Relaxed structures from a DFT study of interstitial H in amorphous In-Al-Zn oxide (In:Al:Zn = 3:1:2)

They can include metastable forms and reference structures, such as a clean host or a free molecule. Learned potentials proposed many of the starting structures, and made any amorphous part.

A periodic cell (Al11HIn33O88Zn22, charge -1), relaxed in r2SCAN:
155
Lattice="12.5392 0 0 0 12.5392 0 0 0 12.5392" pbc="T T T"
O 0.648 3.605 0.118
Zn 9.797 0.532 0.3
O 4.174 3.988 0.363
O 10.08 4.223 0.388
O 5.989 0.968 0.826
O 11.66 0.982 0.86
Zn 4.17 0.149 1.02
O 12.355 6.111 1.018
Zn 0.745 7.88 1.046
O 7.983 10.193 0.978
Zn 0.08 11.672 1.011
O 2.76 1.505 1.106
In 10.345 6.905 1.168
O 8.327 7.378 1.323
O 6.255 5.222 1.444
Zn 6.961 11.898 1.371
Zn 6.42 2.784 1.507
O 4.449 8.382 1.647
O 11.312 8.7 1.734
In 6.481 8.976 1.689
In 9.885 10.444 1.827
O 8.733 0.145 1.85
O 1.674 10.64 1.897
Al 9.777 3.843 2.046
In 0.426 4.372 2.121
In 4.333 4.842 2.283
O 8.352 2.861 2.365
Zn 2.811 9.034 2.444
O 11.553 11.633 2.647
O 11.297 3.258 2.688
O 9.675 5.49 2.749
O 2.356 4.113 2.849
In 7.545 6.058 2.829
O 6.088 10.818 2.785
O 1.369 7.753 2.949
In 11.632 1.238 3.009
In 3.079 2.034 3.138
O 5.13 3.015 3.111
O 3.801 12.451 3.071
Al 8.48 1.274 3.154
Zn 1.875 11.843 3.348
O 6.915 7.967 3.567
Zn 12.169 8.555 3.593
O 1.049 1.063 3.708
O 4.055 6.245 3.732
O 9.377 10.446 3.844
Al 4.732 11.136 3.801
O 0.097 5.296 4.113
O 3.801 9.621 4.141
O 7.088 1.08 4.205
O 9.884 1.093 4.17
Zn 10.815 5.942 4.245
Zn 4.997 7.838 4.227
In 2.059 6.121 4.339
O 7.37 4.847 4.466
Zn 11.071 11.117 4.494
O 10.617 7.801 4.606
In 8.655 8.766 4.746
In 6.435 3.034 4.871
O 0.135 9.895 4.882
Zn 7.332 11.915 5.129
O 3.241 2.055 5.271
O 2.222 11.811 5.419
O 5.22 11.575 5.471
In 2.176 9.61 5.644
O 11.832 2.269 5.683
O 2.35 7.56 5.772
In 0.666 0.71 5.907
Zn 8.637 4.88 5.904
O 7.455 10.081 5.872
In 12.464 4.196 6.009
O 2.014 4.552 5.97
O 10.565 5.26 6.14
O 8.438 7.092 6.07
O 5.047 4.059 6.206
O 5.517 7.756 6.154
O 11.452 12.083 6.159
In 3.764 0.32 6.321
In 9.933 1.308 6.274
Al 3.365 3.494 6.276
O 8.168 2.981 6.373
O 8.405 12.436 6.753
In 10.444 7.338 6.923
O 10.006 9.482 6.915
In 5.655 9.896 6.868
Zn 3.711 7.301 7.037
Al 6.982 7.296 7.011
In 12.014 10.118 7.026
H 1.375 10.182 7.2
O 3.732 9.424 7.339
O 5.224 1.137 7.471
O 12.299 8.002 7.504
O 6.912 5.706 7.742
O 1.48 0.921 7.839
Al 5.399 4.804 7.799
Zn 6.883 0.303 7.929
In 8.482 10.487 7.879
O 3.361 2.915 7.96
O 12.342 3.822 8.11
O 4.062 5.858 8.22
O 7.13 8.557 8.231
O 10.229 1.809 8.332
Zn 7.763 2.948 8.271
O 6.327 11.078 8.511
Al 4.748 2.174 8.82
In 1.496 2.846 8.905
Al 10.806 3.384 8.883
O 5.89 3.521 8.909
O 9.77 6.957 8.892
Al 3.326 9.549 9.039
O 0.059 10.594 9.027
O 9.15 4.071 9.204
Zn 8.245 5.838 9.168
O 7.786 1.29 9.313
O 2.413 8.097 9.308
O 3.034 11.243 9.42
In 0.375 8.149 9.459
O 9.382 11.464 9.549
In 1.218 12.247 9.634
Al 9.588 0.75 9.702
In 2.783 6.013 9.936
Zn 6.578 8.791 10.082
O 4.688 9.335 10.155
O 11.365 0.499 10.295
O 4.855 1.197 10.285
O 2.566 3.986 10.314
O 0.697 6.246 10.319
Al 9.991 7.785 10.412
In 4.921 11.528 10.466
O 1.474 1.572 10.649
O 11.299 3.496 10.573
O 11.363 8.812 10.628
In 11.27 10.908 10.645
O 8.54 8.713 10.78
O 7.545 5.639 10.985
In 6.812 1.257 11.305
O 4.327 6.39 11.253
O 9.14 1.562 11.358
In 8.875 3.797 11.359
O 6.824 11.703 11.38
In 12.027 5.196 11.618
O 10.285 6.531 11.619
Zn 8.348 10.528 11.573
In 12.165 1.903 11.655
O 0.641 11.395 11.703
In 5.713 4.964 11.872
O 6.943 3.215 12.049
Zn 7.783 7.248 12.038
In 2.625 2.886 12.103
In 4.152 8.297 12.092
O 6.245 8.414 12.089
O 3.996 11.203 12.345
O 2.067 8.569 12.379
O 10.146 11.162 12.373
Zn 2.213 10.538 12.451

A periodic cell (Al11HIn33O88Zn22, charge -1), relaxed in HSE06:
155
Lattice="12.5392 0 0 0 12.5392 0 0 0 12.5392" pbc="T T T"
O 0.641 3.617 0.118
Zn 9.813 0.513 0.296
O 4.129 4.053 0.357
O 10.013 4.289 0.401
O 5.994 0.968 0.82
O 11.671 0.989 0.856
Zn 4.171 0.175 1.048
O 12.35 6.09 1.01
O 8.004 10.185 0.979
Zn 0.083 11.684 0.999
O 2.776 1.542 1.115
In 10.34 6.86 1.148
Zn 0.717 7.869 1.068
O 8.338 7.343 1.304
Zn 6.984 11.903 1.372
Zn 6.429 2.775 1.514
O 6.239 5.211 1.463
O 4.47 8.373 1.654
O 11.302 8.656 1.735
In 6.491 8.976 1.671
In 9.909 10.405 1.81
O 8.736 0.163 1.853
O 1.662 10.659 1.908
Al 9.773 3.854 2.053
In 0.419 4.374 2.123
In 4.318 4.822 2.294
O 8.354 2.869 2.373
Zn 2.8 9.022 2.42
O 11.537 11.634 2.63
O 11.298 3.247 2.652
O 6.053 10.809 2.726
O 2.338 4.096 2.843
O 9.682 5.492 2.772
In 7.55 6.05 2.813
In 11.629 1.231 2.999
O 1.359 7.746 2.963
In 3.049 2.042 3.141
O 5.122 3.01 3.112
O 3.789 12.458 3.112
Al 8.493 1.284 3.159
Zn 1.863 11.832 3.385
O 6.926 7.959 3.536
Zn 12.168 8.554 3.614
O 1.025 1.051 3.732
O 4.021 6.234 3.716
O 9.406 10.393 3.815
Al 4.725 11.11 3.772
O 0.103 5.281 4.124
O 3.773 9.622 4.13
O 7.1 1.1 4.207
O 9.897 1.109 4.174
Zn 4.993 7.82 4.188
Zn 10.828 5.952 4.261
In 2.044 6.124 4.356
O 7.373 4.855 4.455
Zn 11.072 11.118 4.482
O 10.619 7.807 4.634
In 8.646 8.751 4.73
In 6.447 3.052 4.855
O 0.154 9.907 4.892
Zn 7.331 11.933 5.15
O 3.229 2.061 5.26
O 5.257 11.531 5.432
O 2.222 11.821 5.471
O 11.833 2.278 5.72
In 2.187 9.602 5.663
O 2.364 7.558 5.776
In 0.661 0.717 5.941
Zn 8.639 4.878 5.905
O 7.488 10.078 5.863
In 12.453 4.199 6.038
O 1.999 4.541 5.981
O 10.571 5.274 6.147
O 8.439 7.095 6.063
O 5.528 7.739 6.115
O 11.455 12.082 6.145
In 3.838 0.317 6.199
O 5.036 4.036 6.193
In 9.945 1.315 6.282
Al 3.352 3.486 6.282
O 8.172 2.985 6.365
O 8.412 12.458 6.752
In 10.432 7.353 6.926
In 5.702 9.858 6.87
Zn 3.743 7.304 7.027
Al 6.975 7.262 6.993
O 10.023 9.493 6.955
In 12.024 10.127 7.024
H 1.405 10.118 7.233
O 3.782 9.416 7.354
O 5.214 1.092 7.454
O 12.292 8.006 7.492
O 6.917 5.669 7.717
Al 5.396 4.779 7.783
O 1.375 0.965 7.889
In 8.512 10.523 7.863
Zn 6.881 0.291 7.96
O 3.351 2.892 7.958
O 12.33 3.836 8.14
O 4.07 5.845 8.208
O 7.085 8.501 8.221
O 10.216 1.819 8.345
Zn 7.776 2.949 8.268
O 6.415 11.032 8.48
Al 4.745 2.143 8.79
In 1.487 2.853 8.917
Al 10.8 3.383 8.913
O 5.883 3.489 8.876
O 9.755 6.955 8.882
Al 3.338 9.56 9.043
O 0.05 10.668 8.993
O 9.144 4.066 9.237
Zn 8.232 5.834 9.175
O 7.78 1.296 9.322
O 2.419 8.114 9.327
In 0.385 8.123 9.425
O 3.039 11.249 9.428
O 9.383 11.482 9.554
In 1.237 12.262 9.638
Al 9.574 0.766 9.724
In 2.806 6.01 9.926
Zn 6.568 8.811 10.06
O 4.681 9.364 10.185
O 11.326 0.526 10.342
O 4.869 1.175 10.259
O 2.549 3.995 10.313
O 0.727 6.253 10.313
Al 9.999 7.802 10.385
O 11.369 8.838 10.542
In 4.886 11.534 10.526
O 11.293 3.509 10.602
In 11.276 10.931 10.618
O 1.471 1.583 10.668
O 8.543 8.718 10.765
O 7.535 5.64 10.996
O 4.346 6.399 11.231
In 6.802 1.258 11.301
O 9.103 1.57 11.383
In 8.846 3.793 11.376
O 6.811 11.705 11.368
In 12.049 5.212 11.598
O 10.336 6.567 11.596
Zn 8.355 10.537 11.569
In 12.171 1.916 11.66
O 0.641 11.39 11.683
In 5.711 4.98 11.902
O 6.91 3.218 12.039
Zn 7.794 7.27 12.017
In 2.608 2.918 12.114
In 4.163 8.275 12.107
O 6.245 8.423 12.088
O 10.166 11.144 12.367
O 3.968 11.235 12.376
O 2.102 8.561 12.459
Zn 2.2 10.529 12.465

A periodic cell (Al11HIn33O88Zn22, charge -1), relaxed in r2SCAN:
155
Lattice="12.5392 0 0 0 12.5392 0 0 0 12.5392" pbc="T T T"
O 0.632 3.647 0.1
Zn 9.769 0.494 0.263
O 4.072 4.194 0.368
O 9.878 4.479 0.51
Zn 4 0.19 0.841
O 5.847 0.974 0.811
O 11.595 1.016 0.859
O 7.983 10.17 0.92
Zn 12.48 11.652 0.92
O 12.36 6.081 0.979
Zn 0.755 7.848 0.987
In 10.294 6.754 1.096
O 2.707 1.581 1.157
O 8.277 7.316 1.274
Zn 6.903 11.894 1.296
O 4.417 8.45 1.45
Zn 6.39 2.767 1.555
O 6.23 5.117 1.552
In 6.46 8.973 1.642
O 11.261 8.587 1.69
O 1.598 10.367 1.671
O 8.644 0.164 1.788
In 9.896 10.336 1.754
Al 9.713 3.888 2.137
In 0.414 4.377 2.13
O 8.299 2.873 2.421
In 4.285 4.721 2.377
Zn 2.828 8.911 2.445
O 11.267 3.254 2.637
O 11.523 11.596 2.577
O 5.945 10.825 2.661
O 2.308 4.01 2.945
O 9.639 5.523 2.897
In 7.507 6.067 2.873
O 1.399 7.618 2.873
In 11.594 1.219 2.993
O 3.506 12.247 3.017
Al 8.45 1.248 3.132
In 2.99 1.832 3.246
O 5.049 2.889 3.183
Zn 1.528 11.501 3.234
O 6.875 7.995 3.543
Zn 12.256 8.554 3.472
O 0.989 0.838 3.669
O 4.038 6.247 3.712
O 9.452 10.396 3.787
Al 4.615 11.092 3.754
O 9.861 1.114 4.134
O 0.086 5.275 4.13
O 3.767 9.532 4.122
O 7.07 1.052 4.195
Zn 10.859 6.053 4.286
Zn 4.99 7.808 4.282
In 2.065 6.03 4.368
O 0.486 10.11 4.39
O 7.297 4.881 4.545
Zn 11.158 11.012 4.487
O 10.794 7.925 4.686
In 8.685 8.818 4.773
In 6.46 2.991 4.884
Zn 7.233 11.937 5.165
O 2.948 1.77 5.448
O 5.135 11.55 5.42
In 2.068 9.541 5.643
O 11.867 2.267 5.672
In 0.757 0.736 5.847
O 2.244 7.502 5.792
O 7.394 10.095 5.84
Zn 8.663 4.954 5.918
In 12.432 4.202 6.045
O 1.998 4.436 6.01
O 8.473 7.171 6.045
O 2.064 11.65 6.027
O 11.481 12.106 6.046
In 9.951 1.325 6.236
O 4.969 3.868 6.168
O 10.608 5.382 6.185
O 5.459 7.739 6.205
Al 3.286 3.289 6.323
O 8.231 3 6.351
In 3.764 0.035 6.717
O 8.438 12.436 6.719
In 5.581 9.86 6.806
In 10.644 7.538 6.899
O 9.948 9.578 6.896
Al 6.992 7.301 6.974
Zn 3.568 7.292 7.14
O 3.592 9.555 7.205
O 5.328 1.22 7.365
O 12.465 8.532 7.471
O 6.973 5.68 7.65
In 11.713 10.604 7.635
Al 5.455 4.76 7.654
Zn 6.947 0.379 7.858
In 8.409 10.497 7.892
O 3.237 2.62 7.995
O 4.046 5.663 8.048
O 0.877 0.959 8.125
Zn 7.778 2.994 8.248
O 12.304 3.864 8.166
O 7.069 8.541 8.233
O 10.213 1.838 8.33
H 12.489 0.83 8.406
O 6.355 11.106 8.414
Al 4.795 2.164 8.771
O 5.895 3.534 8.828
O 9.854 7.035 8.799
O 3.512 11.736 8.777
Al 10.77 3.415 8.924
Al 3.188 9.677 8.93
In 1.432 2.893 9.007
O 2.716 7.877 8.951
Zn 8.318 5.911 9.131
O 9.133 4.112 9.212
O 7.752 1.341 9.315
In 0.672 8.235 9.451
O 1.619 10.165 9.57
O 9.26 11.529 9.6
Al 9.498 0.823 9.732
In 2.912 5.941 9.814
Zn 6.486 8.763 10.03
O 4.555 9.493 10.098
O 0.812 6.264 10.169
In 1.928 12.195 10.151
O 4.92 1.267 10.271
O 2.589 3.985 10.328
Al 10.122 7.883 10.316
In 5.08 11.598 10.258
O 11.231 0.631 10.351
O 11.488 8.953 10.379
In 11.349 11.056 10.482
O 11.239 3.569 10.641
O 8.633 8.745 10.724
O 1.515 1.614 10.765
O 7.595 5.689 10.966
O 4.501 6.399 11.055
In 6.789 1.322 11.345
O 9.043 1.633 11.408
In 8.864 3.872 11.394
O 6.804 11.731 11.444
In 12.158 5.29 11.522
O 10.449 6.629 11.512
Zn 8.403 10.569 11.49
In 12.154 1.945 11.685
O 0.57 11.465 11.688
O 3.473 11.648 11.787
Zn 7.844 7.356 11.948
In 4.126 8.235 11.931
O 6.234 8.469 11.948
In 5.76 5.027 11.955
O 6.915 3.269 12.103
O 2.003 8.382 12.117
In 2.622 2.963 12.167
Zn 2.088 10.316 12.321
O 10.229 11.144 12.319

A periodic cell (Al11HIn33O88Zn22, charge -1), relaxed in HSE06:
155
Lattice="12.5392 0 0 0 12.5392 0 0 0 12.5392" pbc="T T T"
O 0.632 3.636 0.104
Zn 9.778 0.48 0.258
O 4.083 4.161 0.377
O 9.862 4.469 0.499
Zn 3.995 0.202 0.798
O 5.852 0.94 0.798
O 11.61 1.006 0.843
O 7.978 10.185 0.945
Zn 12.516 11.651 0.923
O 12.361 6.052 0.975
Zn 0.758 7.811 0.987
In 10.308 6.741 1.085
O 2.721 1.587 1.156
O 8.312 7.315 1.274
O 4.429 8.499 1.448
Zn 6.925 11.909 1.363
O 6.2 5.185 1.547
Zn 6.378 2.728 1.555
O 11.27 8.567 1.684
In 6.459 8.992 1.655
In 9.914 10.303 1.737
O 1.605 10.43 1.656
O 8.653 0.205 1.8
Al 9.721 3.891 2.129
In 0.417 4.36 2.131
O 8.3 2.894 2.423
In 4.282 4.715 2.376
Zn 2.82 8.942 2.422
O 11.271 3.24 2.615
O 11.506 11.593 2.561
O 5.948 10.833 2.695
O 2.308 3.989 2.924
O 9.659 5.522 2.886
In 7.524 6.072 2.851
O 1.403 7.632 2.868
In 11.585 1.204 2.964
Al 8.466 1.281 3.146
O 3.504 12.263 3.055
In 2.982 1.834 3.244
O 5.061 2.901 3.173
Zn 1.548 11.515 3.258
O 6.879 7.987 3.527
Zn 12.258 8.556 3.48
O 0.967 0.851 3.673
O 4.011 6.241 3.698
O 9.478 10.345 3.762
Al 4.609 11.099 3.768
O 9.878 1.141 4.141
O 0.101 5.263 4.128
O 3.76 9.541 4.115
O 7.082 1.086 4.2
Zn 10.874 6.051 4.288
Zn 4.996 7.787 4.274
In 2.056 6.047 4.37
O 0.506 10.111 4.389
O 7.312 4.891 4.52
Zn 11.165 11.011 4.473
O 10.799 7.916 4.7
In 8.685 8.822 4.788
In 6.467 3.02 4.875
Zn 7.206 11.959 5.171
O 2.946 1.782 5.444
O 5.129 11.546 5.433
In 2.099 9.555 5.627
O 11.872 2.269 5.72
In 0.743 0.728 5.844
O 2.244 7.52 5.783
O 7.39 10.102 5.832
Zn 8.667 4.957 5.911
O 1.995 4.442 6.006
O 8.467 7.176 6.046
O 2.069 11.662 6.016
O 11.478 12.098 6.039
In 12.437 4.199 6.057
In 9.96 1.317 6.243
O 4.969 3.874 6.161
O 10.622 5.386 6.183
O 5.462 7.742 6.2
O 8.227 3.019 6.349
Al 3.284 3.296 6.32
In 3.759 0.039 6.712
O 8.425 12.453 6.712
In 5.587 9.854 6.809
In 10.629 7.539 6.906
O 9.934 9.578 6.898
Al 6.99 7.306 6.978
Zn 3.56 7.289 7.142
O 3.6 9.555 7.209
O 5.315 1.214 7.359
O 12.431 8.517 7.484
In 11.693 10.599 7.646
Al 5.451 4.762 7.652
O 6.966 5.689 7.66
Zn 6.936 0.379 7.877
In 8.405 10.518 7.874
O 3.238 2.639 7.997
O 0.884 0.954 8.122
O 4.045 5.662 8.058
Zn 7.791 3.003 8.248
O 12.311 3.852 8.177
O 7.06 8.549 8.226
O 10.205 1.84 8.331
H 12.502 0.815 8.401
O 6.352 11.101 8.397
Al 4.798 2.165 8.758
O 5.896 3.532 8.813
O 9.844 7.034 8.804
O 3.501 11.739 8.77
Al 10.779 3.401 8.943
O 2.708 7.866 8.945
Al 3.193 9.658 8.935
In 1.437 2.881 9.009
Zn 8.316 5.899 9.15
O 9.145 4.101 9.248
O 7.75 1.352 9.314
In 0.661 8.237 9.433
O 1.641 10.143 9.595
O 9.251 11.536 9.578
Al 9.487 0.824 9.733
In 2.911 5.939 9.821
Zn 6.49 8.773 10.031
O 4.558 9.487 10.103
In 1.921 12.183 10.139
O 0.824 6.291 10.199
In 5.063 11.597 10.24
O 4.932 1.264 10.252
O 2.547 3.995 10.338
Al 10.126 7.88 10.319
O 11.205 0.634 10.37
O 11.486 8.951 10.377
In 11.332 11.058 10.472
O 11.271 3.56 10.646
O 8.633 8.733 10.733
O 1.517 1.604 10.759
O 7.582 5.671 10.985
O 4.473 6.378 11.092
In 6.784 1.304 11.337
O 9.02 1.628 11.414
In 8.834 3.851 11.409
O 6.792 11.723 11.392
In 12.168 5.281 11.512
O 10.469 6.626 11.511
Zn 8.386 10.562 11.501
In 12.165 1.935 11.676
O 0.553 11.466 11.661
O 3.462 11.652 11.758
In 4.145 8.223 11.946
In 5.753 5.021 11.976
Zn 7.846 7.348 11.958
O 6.239 8.459 11.954
O 6.892 3.252 12.114
In 2.609 2.974 12.173
O 2.043 8.38 12.171
Zn 2.071 10.314 12.293
O 10.208 11.127 12.31

A periodic cell (Al11In33O88Zn22), relaxed in r2SCAN:
154
Lattice="12.5392 0 0 0 12.5392 0 0 0 12.5392" pbc="T T T"
O 0.615 3.574 0.114
Zn 9.79 0.478 0.296
O 4.16 4.041 0.301
O 9.976 4.428 0.424
O 11.725 0.882 0.784
O 6.003 1.008 0.879
O 12.361 6.077 1.038
O 7.963 10.205 1.001
Zn 0.114 11.631 0.968
Zn 4.152 0.225 1.054
In 10.259 6.793 1.052
Zn 0.691 7.852 1.09
O 2.759 1.573 1.191
O 8.206 7.32 1.199
Zn 6.96 11.93 1.45
O 6.302 4.996 1.495
O 4.517 8.381 1.482
Zn 6.481 2.816 1.563
O 11.256 8.599 1.721
In 6.472 9.008 1.706
O 8.754 0.152 1.842
In 9.909 10.359 1.816
O 1.643 10.617 1.871
Al 9.747 3.87 2.056
In 0.418 4.337 2.118
In 4.308 4.751 2.272
Zn 2.86 8.957 2.322
O 8.378 2.835 2.417
O 11.268 3.206 2.609
O 11.563 11.572 2.64
O 9.633 5.508 2.78
In 7.512 6.043 2.818
O 6.088 10.845 2.829
In 11.622 1.188 2.929
O 2.335 4.091 2.902
O 1.377 7.787 2.988
O 3.747 12.42 3.079
Al 8.514 1.237 3.185
O 5.07 2.953 3.178
In 3.06 1.982 3.271
Zn 1.847 11.802 3.35
O 4.048 6.259 3.626
O 6.882 7.951 3.56
Zn 12.135 8.518 3.611
O 1.011 1.014 3.693
O 9.39 10.414 3.827
Al 4.721 11.169 3.843
O 3.847 9.588 4.024
O 0.078 5.284 4.107
O 9.925 0.975 4.185
O 7.113 1.062 4.221
Zn 10.802 5.957 4.239
In 2.079 6.049 4.328
Zn 4.982 7.785 4.289
O 7.323 4.844 4.484
Zn 11.014 11.19 4.512
O 10.581 7.815 4.614
In 8.595 8.784 4.731
In 6.439 2.996 4.872
O 0.162 9.846 4.949
Zn 7.224 11.966 5.25
O 3.072 1.846 5.439
In 2.216 9.528 5.416
O 5.135 11.598 5.533
O 2.114 11.686 5.517
O 11.789 2.277 5.681
O 2.399 7.519 5.733
In 0.68 0.765 5.86
Zn 8.591 4.88 5.923
O 7.421 10.097 5.911
In 12.448 4.197 5.994
O 2.021 4.477 5.954
O 8.377 7.148 6.05
O 10.525 5.257 6.124
O 5.017 3.923 6.188
O 5.418 7.797 6.232
O 11.496 12.04 6.21
In 9.908 1.331 6.283
Al 3.329 3.36 6.309
O 8.192 2.941 6.379
In 3.563 0.086 6.756
O 8.377 12.453 6.834
In 10.41 7.341 6.867
In 5.568 9.903 6.852
Al 6.926 7.286 7.011
O 10.031 9.49 6.97
In 12.038 10.082 6.994
O 3.528 9.714 7.147
Zn 3.566 7.317 7.192
O 12.35 7.969 7.284
O 5.202 1.04 7.595
O 6.941 5.647 7.648
Al 5.433 4.729 7.733
O 1.419 0.962 7.819
In 8.478 10.458 7.89
O 3.36 2.894 8.026
Zn 6.877 0.264 8.074
O 12.353 3.882 8.097
O 4.117 5.77 8.175
O 10.268 1.848 8.336
Zn 7.793 2.908 8.289
O 7.102 8.494 8.269
O 1.007 10.265 8.63
O 6.338 10.962 8.575
O 9.779 6.925 8.828
Al 2.92 9.809 8.812
Al 4.754 2.174 8.865
In 1.479 2.877 8.926
O 5.935 3.488 8.886
Al 10.811 3.453 8.855
O 2.571 7.983 8.934
O 3.194 11.662 9.001
Zn 8.214 5.866 9.15
O 9.149 4.094 9.178
In 0.519 7.998 9.204
O 7.849 1.278 9.421
O 9.444 11.471 9.515
In 1.206 12.286 9.599
Al 9.674 0.739 9.652
In 2.936 5.968 9.911
Zn 6.272 9.064 9.874
O 11.572 0.345 10.079
O 11.44 8.936 10.073
O 4.265 9.54 10.075
O 0.867 6.282 10.291
Al 10.103 7.829 10.289
O 4.825 1.297 10.393
O 2.525 3.997 10.356
In 4.807 11.624 10.449
O 11.334 3.585 10.548
O 1.446 1.587 10.671
In 11.239 10.869 10.671
O 8.742 8.769 10.814
O 7.594 5.688 10.995
O 4.484 6.426 11.191
In 6.756 1.266 11.346
O 9.555 1.612 11.306
In 8.965 3.821 11.316
O 6.769 11.732 11.349
O 10.574 6.658 11.511
In 12.073 1.896 11.58
In 12.2 5.239 11.586
Zn 8.225 10.475 11.58
O 0.648 11.251 11.569
O 6.23 8.712 11.786
In 5.799 4.94 11.891
Zn 7.705 7.445 11.855
O 7.072 3.19 12.016
In 4.152 8.34 11.951
In 2.607 2.862 12.122
O 3.88 11.368 12.305
O 2.081 8.522 12.45
O 10.134 11.12 12.375
Zn 2.216 10.48 12.456
